Simulation summary

[PBEsol] MgCd₂HgSe₄ (magnesium cadmium mercury selenide) (Cm): bulk modulus B = 51 GPa